We ran HISS on a Ge dangling bond (backed by two Si and one Ge) near the interface of SiO2 on relaxed Si0.5Ge0.5(001) (0.9 Å into the Si0.5Ge0.5 from interface 1, total charge 0, reaction: Ge-H + H′2 → Ge-H′ + HH′) (remark: one path at one site in one model; the same calculation in HSE06 missed its lab check) and found that its IS energy vs. isolated neutral passivated site + H₂(g) is 0.03 eV and its product-state energy referenced to the isolated neutral passivated defect and gaseous H₂ is 0.03 eV.

When an O dangling bond (backed by two Al) near the interface of amorphous Al2O3 on monolayer MoS2 (1.7 Å into the amorphous Al2O3 from interface 1, total charge 0, reaction: O-H + H′2 → O-H′ + HH′) is calculated with HISS (remark: one path at one site in one model; an end point may not be fully relaxed; the path dips below its start; not checked against measurements), the IS energy vs. isolated neutral passivated site + H₂(g) is 0.25 eV.

When an O dangling bond (backed by three Hf) near the interface of amorphous HfO2 on monolayer WS2 (1.8 Å into the amorphous HfO2 from interface 1, total charge 0, reaction: O-H + H′2 → O-H′ + HH′) is calculated with r2SCAN+rVV10 (remark: one path at one site in one model; an end point may not be fully relaxed; not checked against measurements), the IS energy vs. isolated neutral passivated site + H₂(g) is -0.04 eV.

We ran r2SCAN+rVV10 on a terminal O atom attached to only one Al near the a-Al₂O₃/monolayer WSe₂ heterointerface (1.1 Å into the amorphous Al2O3 from interface 2, total charge 0, reaction: O-H + H′2 → O-H′ + HH′) (remark: one path at one site in one model; not checked against measurements) and found that its IS energy vs. isolated neutral passivated site + H₂(g) is -0.04 eV, its transition-state energy E_TS referenced to the isolated neutral passivated dangling bond and H₂(g) is 1.84 eV and its product-state energy referenced to the isolated neutral passivated defect and gaseous H₂ is -0.04 eV.